{"formula": "InGa3", "case": "(100) film, about 8 Å thick ({110} on the underlying tetragonal axes), with Pd for the outermost Ga", "xc": "r2SCAN", "calculated band-gap energy [eV]": 0.0}